Simulation summary

| compound | space group | theory | minimum distance from Al to its nearest neighbors [Å] | first-shell Al bond distance (max.) [Å] |
|---|---|---|---|---|
| Ti3Co2Al2 | C2/m | DFT-PBEsol | 2.465 | 3.188 |